compound & system & functional & remark & lowest formation energy plus long-range migration barrier (charge +1) [eV] \\
\hline
H in an interstitial position in amorphous In-Ga-Sn-Zn oxide (In:Ga:Sn:Zn = 2:1:1:2) & 145-atom supercell, sample 5, E_F at the CBM, referenced to ½H2 & HISS & a learned potential made the glass; the activation energy is too high, to judge by measurements on In-Ga-Zn oxides & 0.38 \\